At the DFT-LDA level, the perovskite polymorph of CaZrO3 ((001) film at +1% biaxial strain, space group P21/m, pseudocubic axes a ≤ b) (remark: the same calculation in r2SCAN+rVV10 missed its lab check; r2SCAN+rVV10 missed a lab check of how strain shifts anatase's soft mode) shows a frequency of the a-polarised soft phonon of 119 cm^-1, an ω_soft (E ∥ b) of 77 cm^-1, a frequency of the soft mode polarized along c of 172 cm^-1, a soft-mode fraction of the ionic dielectric tensor component ε_ion,aa of 0.22, a soft-mode dielectric strength normalised to the sum over all polar phonons (E ∥ b) of 0.67 and a Δε_soft/ε_ion along c of 0.14. At the LC-ωPBE-D3(BJ)/SMD//B3LYP-D4 level, wet-chemical Si-Si bond oxidation by aqueous peracetic acid in a Si(SiH3)(OH)F-SiH3 cluster representing silicon (3 further explicit waters, etchant at 1 mol/L, multistep oxidation) (remark: this method missed its lab check) shows a Gibbs free energy of activation ΔG‡ at 25 °C for the greatest climb from the reactants or any previously reached minimum of 77.3 kJ mol⁻¹ and a base-10 logarithm of the per-bond Eyring rate in s⁻¹ at 25 °C and an etchant concentration of 1 mol L⁻¹ of -0.8. According to r2SCAN+rVV10, an unsupported (0001) slab of corundum-type α-Al2O3 (space group R-3c) containing 8 cation layers (indexed on a 4.8 × 4.8 × 13.0 Å cell, with 1 HCl taken up on each face per 20 Å² cell) (remark: not checked against measurements; sensitive to the arrangement of H; the k-mesh can miss a band edge) has an electron affinity measured from the bulk EC to the mean of the two surface vacuum levels of 2.14 eV. According to RPBE on rescaled r2SCAN geometries, a freestanding 2.27-nm-thick (111)-oriented thin film of cubic copper (space group Fm-3m, #225) (11 atomic layers) (remark: this method missed its lab check on elements' work functions) has a workfunction ϕ of 4.57 eV.